Calculated properties

bare Ni(111) surface, ordered monolayer of the carboxylic acid C12H24O3 (R-COOH → RCOO* + ½ H2, R = 11-hydroxyundecyl), packing density 5.5 molecules/nm², 2 per supercell | rev-vdW-DF2 (remark: not checked against measurements) | average reaction energy per adsorbate (uncoated surface and gas as reference, negative = favourable) -1.76 eV | grafting energy per unit area from the vapour onto the ungrafted surface (negative = favourable) -9.7 eV/nm² | substrate workfunction (WF) before SAM deposition 5.37 eV
bare NiAl(110), ordered monolayer of the phosphonic acid C2H7O3P (R-PO(OH)2 → RPO3H* + ½ H2, R = ethyl), 4.33 molecules per nm², 1 per cell | r2SCAN+rVV10 on rev-vdW-DF2 geometries (remark: not checked against measurements) | average reaction energy per adsorbate (uncoated surface and gas as reference, negative = favourable) -2.47 eV | substrate workfunction (WF) before SAM deposition 4.90 eV